Relaxed structures from a DFT study of these cases:
- tricarbonyl(trimethylenemethane)ruthenium adsorbed on a full inhibitor layer of phenol (bound by phenol → C6H5O* + H*; 1.7 per nm²) on amorphous Si3N4 with 4.3 NH2 and 4.3 NH per nm²
- the reaction N-H* + Ru(tmm)(CO)3 → N-Ru(CO)3(tmm·H)* (Ru(tmm)(CO)3 = tricarbonyl(trimethylenemethane)ruthenium) at a full inhibitor layer of phenol (bound by phenol → C6H5O* + H*; 1.7 per nm²) on amorphous Si3N4 with 4.3 NH2 and 4.3 NH per nm²
- the reaction Ru(tmm)(CO)3 → Ru(tmm)(CO)2* + CO (Ru(tmm)(CO)3 = tricarbonyl(trimethylenemethane)ruthenium) at a full inhibitor layer of phenol (bound by phenol → C6H5O* + H*; 1.7 per nm²) on amorphous Si3N4 with 4.3 NH2 and 4.3 NH per nm²
- the reaction [C6H5O]* + Ru(tmm)(CO)3 → [C6H5O]Ru(tmm)(CO)2* + CO (Ru(tmm)(CO)3 = tricarbonyl(trimethylenemethane)ruthenium) at a full inhibitor layer of phenol (bound by phenol → C6H5O* + H*; 1.7 per nm²) on amorphous Si3N4 with 4.3 NH2 and 4.3 NH per nm²
- tricarbonyl(trimethylenemethane)ruthenium adsorbed on a full inhibitor layer of phenol (bound by phenol → C6H5O* + H*; 1.7 per nm²), less one molecule per cell, on amorphous Si3N4 with 4.3 NH2 and 4.3 NH per nm²
- the reaction N-H* + Ru(tmm)(CO)3 → N-Ru(CO)3(tmm·H)* (Ru(tmm)(CO)3 = tricarbonyl(trimethylenemethane)ruthenium) at a full inhibitor layer of phenol (bound by phenol → C6H5O* + H*; 1.7 per nm²), less one molecule per cell, on amorphous Si3N4 with 4.3 NH2 and 4.3 NH per nm²
- the reaction Ru(tmm)(CO)3 → Ru(tmm)(CO)2* + CO (Ru(tmm)(CO)3 = tricarbonyl(trimethylenemethane)ruthenium) at a full inhibitor layer of phenol (bound by phenol → C6H5O* + H*; 1.7 per nm²), less one molecule per cell, on amorphous Si3N4 with 4.3 NH2 and 4.3 NH per nm²
- the reaction [C6H5O]* + Ru(tmm)(CO)3 → [C6H5O]Ru(tmm)(CO)2* + CO (Ru(tmm)(CO)3 = tricarbonyl(trimethylenemethane)ruthenium) at a full inhibitor layer of phenol (bound by phenol → C6H5O* + H*; 1.7 per nm²), less one molecule per cell, on amorphous Si3N4 with 4.3 NH2 and 4.3 NH per nm²

They can include metastable forms and reference structures, such as a clean host or a free molecule. Learned potentials proposed many of the starting structures, and made any amorphous part.

A slab (C13H40N46O4RuSi31), relaxed in r2SCAN+rVV10 with the first 39 atoms held:
135
Lattice="10.7284 0 0 0.5929 10.8538 0 0 0 27.5" pbc="T T F"
H 2.188 4.547 6
H 5.754 2.33 6.18
H 10.494 4.261 6.169
H 3.997 7.335 6.398
H 6.981 8.052 6.417
H 3.483 2.948 6.589
H 6.258 10.457 6.727
H 5.228 4.859 6.786
Si 1.007 4.577 6.898
H 1.956 8.568 7.009
H 10.335 1.802 7.178
N 3.734 6.919 7.282
Si 5.192 1.868 7.478
N 3.711 2.662 7.536
N 8.811 6.255 7.483
H 2.967 10.382 7.474
N 5.474 0.144 7.553
H 8.732 0.884 7.605
H 11.187 8.916 7.608
N 0.959 6.191 7.706
Si 7.428 7.49 7.714
N 8.138 0.096 7.828
Si 4.791 5.75 7.882
Si 2.231 7.385 7.867
N 10.335 8.554 8.019
N 1.193 3.546 8.275
Si 10.277 6.88 8.401
N 3.258 10.443 8.433
Si 10.619 2.415 8.501
N 6.178 6.616 8.522
Si 6.697 0.455 8.707
N 6.376 2.136 8.839
Si 2.889 3.427 8.774
Si 9.291 9.658 8.783
Si 8.696 4.95 8.914
N 7.897 8.588 8.904
N 9.094 3.269 8.985
N 3.942 4.813 9.137
N 2.371 7.853 9.543
N 0.52 1.123 9.549
Si 2.238 0.792 9.616
Si 3.469 9.257 9.635
Si 7.535 3.028 9.789
N 9.79 5.959 9.779
N 7.259 4.732 9.874
N 3.066 2.247 10.018
Si 6.631 8.909 10.04
N 4.962 8.632 10.051
Si 6.421 6.191 10.211
N 7.042 10.541 10.349
N 9.595 10.565 10.327
Si 3.946 5.039 10.841
N 3.359 10.544 10.817
Si 10.507 0.249 10.897
Si 1.958 7.034 11.092
N 7.025 7.58 11.084
N 8.092 2.537 11.342
N 2.329 5.319 11.303
N 5.019 6.244 11.254
Si 10.029 5.738 11.436
Si 8.338 10.424 11.52
N 4.644 3.706 11.595
Si 4.678 7.896 11.636
N 0.914 9.638 11.59
Si 3.626 2.396 11.674
N 11.093 7.038 11.716
N 10.585 4.142 11.792
H 7.347 2.6 12.029
Si 9.58 2.785 12.232
N 2.998 7.95 12.16
N 10.535 1.333 12.261
N 8.898 8.905 12.327
Si 4.204 10.594 12.314
H 5.286 3.866 12.361
Si 1.471 4.248 12.415
Si 10.557 8.551 12.365
N 4.521 1.154 12.466
N 8.733 6.047 12.523
Si 7.885 7.527 12.541
N 2.202 2.681 12.629
N 5.202 9.215 12.665
Si 2.034 9.278 12.864
N 7.26 0.397 12.965
H 8.479 5.305 13.163
Si 1.252 1.349 13.298
N 2.818 10.717 13.37
Si 5.863 1.21 13.526
H 5.18 8.999 13.657
H 7.81 0.064 13.754
N 0.74 8.723 13.846
N 6.212 2.84 13.885
N 9.095 3.135 13.868
N 1.337 4.861 14.034
N 7.024 7.512 14.045
H 7.177 3.117 14.085
H 1.076 5.837 14.113
H 9.717 3.803 14.314
H 5.548 3.421 14.374
H 9.071 2.314 14.466
H 6.92 8.414 14.491
H 2.133 4.679 14.628
H 0.768 8.108 14.643
H 7.393 6.858 14.723
N 0.767 1.6 14.921
O 4.465 5.504 14.923
H 9.083 9.524 14.929
O 5.526 0.362 14.976
C 4.324 6.623 14.994
H 0.621 2.553 15.224
H 10.334 10.749 15.491
H 1.363 1.129 15.588
C 9.451 10.166 15.724
C 4.433 0.503 15.818
H 4.753 9.234 15.9
H 4.502 2.648 15.952
C 4.01 1.745 16.284
C 4.416 10.193 16.275
H 7.571 8.422 16.567
C 7.714 2.227 16.701
O 8.061 3.325 16.783
Ru 7.249 0.415 16.879
C 9.218 9.743 17.062
C 3.413 10.268 17.23
C 3.015 1.807 17.253
C 7.996 9.062 17.331
H 2.711 2.773 17.638
H 2.951 9.357 17.589
C 2.42 0.648 17.735
H 9.808 0.528 17.866
C 9.542 10.747 18.051
C 6.123 0.761 18.35
H 7.744 8.811 18.353
H 1.655 0.703 18.5
H 9.326 10.542 19.093
O 5.551 0.921 19.334

A slab (C12H40N46O3RuSi31), relaxed in r2SCAN+rVV10 with the first 39 atoms held:
133
Lattice="10.7284 0 0 0.5929 10.8538 0 0 0 27.5" pbc="T T F"
H 2.188 4.547 6
H 5.754 2.33 6.18
H 10.494 4.261 6.169
H 3.997 7.335 6.398
H 6.981 8.052 6.417
H 3.483 2.948 6.589
H 6.258 10.457 6.727
H 5.228 4.859 6.786
Si 1.007 4.577 6.898
H 1.956 8.568 7.009
H 10.335 1.802 7.178
N 3.734 6.919 7.282
Si 5.192 1.868 7.478
N 3.711 2.662 7.536
N 8.811 6.255 7.483
H 2.967 10.382 7.474
N 5.474 0.144 7.553
H 8.732 0.884 7.605
H 11.187 8.916 7.608
N 0.959 6.191 7.706
Si 7.428 7.49 7.714
N 8.138 0.096 7.828
Si 4.791 5.75 7.882
Si 2.231 7.385 7.867
N 10.335 8.554 8.019
N 1.193 3.546 8.275
Si 10.277 6.88 8.401
N 3.258 10.443 8.433
Si 10.619 2.415 8.501
N 6.178 6.616 8.522
Si 6.697 0.455 8.707
N 6.376 2.136 8.839
Si 2.889 3.427 8.774
Si 9.291 9.658 8.783
Si 8.696 4.95 8.914
N 7.897 8.588 8.904
N 9.094 3.269 8.985
N 3.942 4.813 9.137
N 2.371 7.853 9.543
Si 2.237 0.792 9.616
N 0.519 1.124 9.55
Si 3.47 9.256 9.635
Si 7.535 3.029 9.789
N 9.792 5.956 9.78
N 7.258 4.732 9.871
N 3.067 2.246 10.018
N 4.96 8.628 10.048
Si 6.629 8.908 10.041
Si 6.423 6.192 10.211
N 7.04 10.54 10.348
N 9.593 10.565 10.328
Si 3.947 5.041 10.839
N 3.356 10.543 10.817
Si 10.505 0.252 10.899
Si 1.956 7.037 11.092
N 7.031 7.578 11.081
N 8.094 2.544 11.344
N 2.328 5.321 11.296
N 5.021 6.244 11.254
Si 10.026 5.741 11.439
Si 8.335 10.422 11.519
N 4.644 3.708 11.597
Si 4.675 7.895 11.638
N 0.909 9.641 11.592
Si 3.626 2.398 11.674
N 11.09 7.042 11.717
N 10.585 4.15 11.814
H 7.347 2.594 12.03
Si 9.578 2.789 12.24
N 2.996 7.953 12.161
N 10.533 1.338 12.263
N 8.892 8.907 12.337
Si 4.2 10.595 12.313
H 5.28 3.871 12.368
Si 1.479 4.256 12.418
Si 10.553 8.553 12.368
N 4.516 1.155 12.469
N 8.722 6.045 12.519
Si 7.879 7.527 12.546
N 2.203 2.686 12.628
N 5.206 9.224 12.645
Si 2.031 9.281 12.863
N 7.263 0.407 12.959
H 8.51 5.322 13.194
Si 1.252 1.355 13.297
N 2.814 10.721 13.371
Si 5.858 1.197 13.528
H 5.281 9.02 13.634
H 7.816 0.078 13.747
N 0.738 8.725 13.848
N 6.195 2.824 13.917
N 9.084 3.128 13.877
N 1.379 4.887 14.034
N 7.008 7.528 14.041
H 7.161 3.106 14.107
H 1.098 5.86 14.09
H 9.699 3.797 14.329
H 5.533 3.384 14.431
H 9.074 2.303 14.471
H 7.002 8.408 14.54
H 2.216 4.763 14.59
H 0.769 8.105 14.64
H 7.241 6.786 14.687
N 0.771 1.625 14.919
H 9.126 9.555 14.931
O 5.534 0.307 14.957
H 0.667 2.587 15.214
H 10.348 10.808 15.494
H 1.356 1.138 15.585
C 9.481 10.201 15.728
C 4.444 0.382 15.806
H 4.862 9.1 15.858
H 4.424 2.522 15.976
C 4.478 10.038 16.245
C 3.97 1.595 16.296
H 7.664 8.392 16.573
C 7.67 2.221 16.709
O 7.99 3.328 16.779
Ru 7.253 0.397 16.891
C 9.266 9.765 17.065
C 3.471 10.055 17.198
C 2.974 1.599 17.265
C 8.067 9.047 17.336
H 3.047 9.12 17.544
C 2.425 0.408 17.723
H 2.631 2.545 17.668
H 9.807 0.586 17.87
C 9.562 10.778 18.056
C 6.116 0.707 18.362
H 7.826 8.787 18.359
H 1.657 0.417 18.485
H 9.355 10.565 19.099
O 5.534 0.847 19.343
